DFT results

lonsdaleite (carbon) (ε_biax = +2% in the (0001) plane) was studied in DFT (PBEsol), where its directionally averaged hole effective mass (harmonic mean) equals 0.454 m_e and its mean in-plane stress (negative in compression) equals 24.25 GPa. As measured, C (diamond, Fd-3m) has a hole mass of 1.1 m_e (single crystal, 1e+16 carriers per cm³, 300 K, type IIb, p-type, optical).
Within DFT (PBEsol), ordered In0.75Al0.25P0.5As0.5 [Cm, no. 8] (+2% (001) biaxial strain, out-of-plane dimension fixed) is found to have a directionally averaged hole effective mass (harmonic mean) of 0.080 m_e, an E_strain of 9.063 meV atom⁻¹ and a mean in-plane stress (negative in compression) of 2.767 GPa.
Sr2TiSnO6 [P4/mmm, no. 123] was studied in DFT (PBE) (remark: doubtful), where its directionally averaged hole effective mass (harmonic mean) equals 1.123 m_e.
CdI2-type MgI2 [P-3m1] (-1.2% biaxial strain in the (0001) plane) was studied in PBE+D3(BJ), where its directionally averaged hole effective mass (harmonic mean) equals 0.694 m_e, its E_strain equals 1.922 meV atom⁻¹ and its mean in-plane stress (negative in compression) equals -0.760 GPa.
Ga6P5As [P-4m2] (+1% uniaxial strain along [100], other dimensions held) was studied in GLLB-SC, where its directionally averaged hole effective mass (harmonic mean) equals 0.223 m_e.
Within DFT (PBE), α-zinc phosphide [P42/nmc, no. 137] (uniaxial strain ∥ [110]: -3%, transverse dimensions constant) (remark: doubtful: the gap is so narrow that the bands may be inverted) is found to have a directionally averaged hole effective mass (harmonic mean) of 0.192 m_e.
A sheet of In3GaTe2Se2 (-1% uniaxial strain in its plane, at right angles to a shortest lattice vector) was studied in PBE+D3 (remark: doubtful), where its directionally averaged hole effective mass (harmonic mean) equals 0.244 m_e.
ordered SnZr0.5Ti0.5O3 [Pmm2, no. 25] was studied in DFT (PBEsol) (remark: doubtful), where its directionally averaged hole effective mass (harmonic mean) equals 0.467 m_e.
Within DFT (r2SCAN), La3Ge2N3O4 [I-4m2, no. 119] is found to have a directionally averaged hole effective mass (harmonic mean) of 1.078 m_e.
Na2H3CO4F [P21/m] was studied in DFT (PBEsol) (remark: doubtful), where its directionally averaged hole effective mass (harmonic mean) equals 5.335 m_e.
Within PBE+D3(BJ), ordered MoS0.25Se1.25Te0.5 [P3m1, no. 156] (ε_biax = +1.6% in the (0001) plane) (remark: doubtful: the gap is so narrow that the bands may be inverted) is found to have a directionally averaged hole effective mass (harmonic mean) of 0.827 m_e.
Within GFN1-xTB (tight binding), ordered WSe1.75Te0.25 [Cm, no. 8] (+2.4% (100) biaxial strain, out-of-plane dimension fixed) is found to have a directionally averaged hole effective mass (harmonic mean) of 0.847 m_e, an E_strain of 12.58 meV atom⁻¹ and a mean in-plane stress (negative in compression) of 4.246 GPa.
Within DFT (PBEsol), ordered InGa0.5Al0.5S3 [Cm, no. 8] (remark: doubtful) is found to have a directionally averaged hole effective mass (harmonic mean) of 0.680 m_e.
ordered Ge1.5Si1.5N4 [Pm, no. 6] (+1.6% (010) biaxial strain, out-of-plane dimension fixed) was studied in DFT-LDA, where its directionally averaged hole effective mass (harmonic mean) equals 1.561 m_e.
Within DFT (PBEsol), ordered Sc0.8In0.2N [R-3m, no. 166] is found to have a directionally averaged hole effective mass (harmonic mean) of 0.382 m_e.
A sheet of Ga3As2N was studied in DFT (r2SCAN), where its directionally averaged hole effective mass (harmonic mean) equals 0.604 m_e.
Within DFT-LDA, GaAl2Sb2As [Cm, no. 8] (remark: doubtful: the gap is so narrow that the bands may be inverted) is found to have a directionally averaged hole effective mass (harmonic mean) of 0.110 m_e.
ordered K0.5Li0.5TaO3 [R3, no. 146] was studied in mBJ, where its directionally averaged hole effective mass (harmonic mean) equals 1.918 m_e.
InGaO3 [R32, no. 155] (ε_biax = -0.75% in the (0001) plane) was studied in PBE+D3(BJ) (remark: doubtful), where its directionally averaged hole effective mass (harmonic mean) equals 2.223 m_e.
Within TPSS, silica [P6222, no. 180] (uniaxial [0001] strain of +2%) (remark: doubtful) is found to have a directionally averaged hole effective mass (harmonic mean) of 2.572 m_e.
KMgYH6 [P3m1, no. 156] was studied in DFT (PBEsol), where its directionally averaged hole effective mass (harmonic mean) equals 0.357 m_e.
Within DFT (PBEsol), Pb4Al2TaNbO12 [I4/mmm] is found to have a directionally averaged hole effective mass (harmonic mean) of 0.465 m_e.
tantalum pentoxide [Cmmm, no. 65] (ε_biax = -2% in the (100) plane) was studied in GLLB-SC, where its directionally averaged hole effective mass (harmonic mean) equals 2.464 m_e.
Within MS2, NaAgIn2S4 [C2/m, no. 12] is found to have a directionally averaged hole effective mass (harmonic mean) of 0.917 m_e.